First-principles data

Calculations on CN₃TiW₃ (space group P4mm) with BEEF-vdW yield a density of states N(E) averaged over approximately E_F ± 0.2 eV of 0.459 states/eV per atom. Calculations on Cu₄PdSb (space group F4̄3m) with LDA yield a density of states N(E) averaged over approximately E_F ± 0.2 eV of 0.401 states/eV per atom. Calculations on InMgSc₂ (space group Fm3̄m) with r2SCAN yield a density of states N(E) averaged over approximately E_F ± 0.2 eV of 0.775 states/eV per atom, a mean magnitude of the group velocity on the Fermi surface of 2.734 10⁵ m/s, a shear modulus (VRH average) of 35.31 GPa, a Hill Young's modulus E_H of 89.74 GPa, an elastic modulus C11 of 80.47 GPa and an elastic modulus C12 of 57.54 GPa. With AM05, we obtain for NbO₆Sr₂Ti (space group I4/m) (+3% uniaxial strain along [110]) a density of states N(E) averaged over approximately E_F ± 0.2 eV of 0.214 states/eV per atom. With LDA, we obtain for BaIrF6 (space group R-3m) (-1.5% biaxial strain in the (11-20) plane) a density of states N(E) averaged over approximately E_F ± 0.2 eV of 0.943 states/eV per atom, an electron spin polarization in an energy window around E_F of -92.09 % and a largest local spin magnetic moment μ_spin of 0.676 μ_B. Calculations on HfTaF6 (space group Fm-3m) (on the lattice of HfVF6) with PBEsol+SOC (remark: doubtful: a missing or small moment may come from starting with too little spin, or none) yield a density of states N(E) averaged over approximately E_F ± 0.2 eV of 0.801 states/eV per atom. With LDA, we obtain for As₄MoTa₂W (space group Amm2) a density of states N(E) averaged over approximately E_F ± 0.2 eV of 0.426 states/eV per atom. With r2SCAN, we obtain for NPdZr₂ (space group R3̄m) (on the lattice of Ti2PdN) a density of states N(E) averaged over approximately E_F ± 0.2 eV of 0.502 states/eV per atom, a mean magnitude of the group velocity on the Fermi surface of 4.187 10⁵ m/s, a Drude plasma energy ħω_p averaged over directions of 4.508 eV, an ω_p (basal plane) of 5.135 eV, a directionally averaged resistivity–mean free path product of 12.02 10⁻¹⁶ Ω m² and a resistivity–mean free path product in the basal plane of 9.262 10⁻¹⁶ Ω m². Calculations on Au₃Ru (space group P6̄m2) with LDA yield a density of states N(E) averaged over approximately E_F ± 0.2 eV of 0.968 states/eV per atom, a mean magnitude of the group velocity on the Fermi surface of 3.832 10⁵ m/s, an electron spin polarization in an energy window around E_F of 13.91 % and a largest local spin magnetic moment μ_spin of 0.571 μ_B. With HSE06, we obtain for La7In (space group Fm-3m) a density of states N(E) averaged over approximately E_F ± 0.2 eV of 1.057 states/eV per atom. With optPBE-vdW, we obtain for Ta3InB (space group Pm-3m) (on the lattice of Zr3InB) a density of states N(E) averaged over approximately E_F ± 0.2 eV of 1.311 states/eV per atom. Calculations on NbO₄Sr₂ (space group I4/mmm) with LDA yield a density of states N(E) averaged over approximately E_F ± 0.2 eV of 0.410 states/eV per atom. With PBEsol, we obtain for As₂NbNiSr (space group I4̄m2) a density of states N(E) averaged over approximately E_F ± 0.2 eV of 0.830 states/eV per atom, a shear modulus (VRH average) of 26.88 GPa, a Hill Young's modulus E_H of 72.22 GPa, an elastic modulus C11 of 118.4 GPa, an elastic modulus C12 of 79.31 GPa and an elastic modulus C13 of 55.43 GPa. Calculations on CrGa (space group Cmcm) with PBEsol+SOC yield a density of states N(E) averaged over approximately E_F ± 0.2 eV of 0.950 states/eV per atom, a largest local spin magnetic moment μ_spin of 0.804 μ_B and a magnitude of the largest atomic orbital magnetic moment of 0.002 μ_B. Calculations on ScNb2Si (space group P4/mmm) (on the lattice of ScNb2Al) with PBEsol yield a density of states N(E) averaged over approximately E_F ± 0.2 eV of 0.857 states/eV per atom, a Drude plasma energy ħω_p averaged over directions of 4.450 eV, an ω_p (basal plane) of 4.790 eV, a Drude ħω_p (c-axis component) of 3.675 eV, a directionally averaged resistivity–mean free path product of 10.46 10⁻¹⁶ Ω m² and a resistivity–mean free path product in the basal plane of 9.189 10⁻¹⁶ Ω m². Calculations on Ba₂S₂Te₂Ti (space group I4/mmm) with PBEsol yield a density of states N(E) averaged over approximately E_F ± 0.2 eV of 0.195 states/eV per atom, a shear modulus (VRH average) of 21.51 GPa, a Hill Young's modulus E_H of 56.42 GPa, an elastic modulus C11 of 100.1 GPa, an elastic modulus C12 of 51.18 GPa and an elastic modulus C13 of 18.50 GPa. With r2SCAN, we obtain for CCoPtY₂ (space group P4/mmm) a density of states N(E) averaged over approximately E_F ± 0.2 eV of 0.430 states/eV per atom, a Drude plasma energy ħω_p averaged over directions of 5.055 eV, an ω_p (basal plane) of 3.968 eV, a Drude ħω_p (c-axis component) of 6.720 eV, a directionally averaged resistivity–mean free path product of 12.27 10⁻¹⁶ Ω m² and a resistivity–mean free path product in the basal plane of 18.77 10⁻¹⁶ Ω m². Calculations on Rh₂Sn₂Sr (space group I4/mmm) (on the lattice of SrAg2Sn2) with HSE06 yield a density of states N(E) averaged over approximately E_F ± 0.2 eV of 0.544 states/eV per atom. With HISS, we obtain for Be2Nb (space group P6/mmm) a density of states N(E) averaged over approximately E_F ± 0.2 eV of 0.258 states/eV per atom, a mean magnitude of the group velocity on the Fermi surface of 6.558 10⁵ m/s, a shear modulus (VRH average) of 157.3 GPa, a Hill Young's modulus E_H of 363.2 GPa, an elastic modulus C11 of 349.6 GPa and an elastic modulus C12 of 25.87 GPa. Calculations on Al₂PtW (space group P4/mmm) with r2SCAN yield a density of states N(E) averaged over approximately E_F ± 0.2 eV of 0.432 states/eV per atom, a mean magnitude of the group velocity on the Fermi surface of 7.028 10⁵ m/s, a Drude plasma energy ħω_p averaged over directions of 6.601 eV, an ω_p (basal plane) of 6.267 eV, a Drude ħω_p (c-axis component) of 7.223 eV and a directionally averaged resistivity–mean free path product of 9.011 10⁻¹⁶ Ω m². With PBEsol, we obtain for AgGa₃Sr (space group I4mm) a density of states N(E) averaged over approximately E_F ± 0.2 eV of 0.341 states/eV per atom, a shear modulus (VRH average) of 29.76 GPa, a Hill Young's modulus E_H of 76.84 GPa, an elastic modulus C11 of 99.44 GPa, an elastic modulus C12 of 25.87 GPa and an elastic modulus C13 of 51.45 GPa. With r2SCAN, we obtain for Ga₂GeSnSr₃ (space group Imm2) a density of states N(E) averaged over approximately E_F ± 0.2 eV of 0.270 states/eV per atom. With HSE06, we obtain for Ti3Mo3SnGe (space group R3) a density of states N(E) averaged over approximately E_F ± 0.2 eV of 0.731 states/eV per atom. With r2SCAN, we obtain for OTe₃Zn₄ (space group P4̄3m) (-1.5% biaxial strain in the (001) plane) (remark: doubtful) a density of states N(E) averaged over approximately E_F ± 0.2 eV of 0.105 states/eV per atom. With TPSS, we obtain for As₂PdPt₂ (space group R3̄m) a density of states N(E) averaged over approximately E_F ± 0.2 eV of 0.410 states/eV per atom. With HSE06, we obtain for CNb₂Zn (space group P6₃/mmc) a density of states N(E) averaged over approximately E_F ± 0.2 eV of 0.248 states/eV per atom. Calculations on IrMgRuTi (space group F4̄3m) with r2SCAN yield a density of states N(E) averaged over approximately E_F ± 0.2 eV of 0.646 states/eV per atom and a mean magnitude of the group velocity on the Fermi surface of 4.756 10⁵ m/s. With r2SCAN, we obtain for Pd8TeS (space group P-4) (-0.8% biaxial strain in the (001) plane) a density of states N(E) averaged over approximately E_F ± 0.2 eV of 0.455 states/eV per atom, an energy relative to the unstrained structure of 0.816 meV atom⁻¹ and a direction-averaged in-plane stress σ_ip (positive for tension) of -0.982 GPa. Calculations on Mg₅Pd (space group P6̄2m) with r2SCAN yield a density of states N(E) averaged over approximately E_F ± 0.2 eV of 0.356 states/eV per atom, a Drude plasma energy ħω_p averaged over directions of 6.753 eV, an ω_p (basal plane) of 6.749 eV, a Drude ħω_p (c-axis component) of 6.762 eV, a directionally averaged resistivity–mean free path product of 10.70 10⁻¹⁶ Ω m² and a resistivity–mean free path product in the basal plane of 10.54 10⁻¹⁶ Ω m². Calculations on Lu₂SeSn (space group R3̄m) (on the lattice of La2SnSe) with PBEsol yield a density of states N(E) averaged over approximately E_F ± 0.2 eV of 0.225 states/eV per atom, a mean magnitude of the group velocity on the Fermi surface of 4.465 10⁵ m/s, a Drude plasma energy ħω_p averaged over directions of 1.909 eV, an ω_p (basal plane) of 2.022 eV, a Drude ħω_p (c-axis component) of 1.662 eV and a directionally averaged resistivity–mean free path product of 67.95 10⁻¹⁶ Ω m². Calculations on AsBiTl₂ (space group I4̄2d) with LDA yield a density of states N(E) averaged over approximately E_F ± 0.2 eV of 0.186 states/eV per atom. Calculations on Ag₆In (space group C2/m) with rev-vdW-DF2 yield a density of states N(E) averaged over approximately E_F ± 0.2 eV of 0.279 states/eV per atom.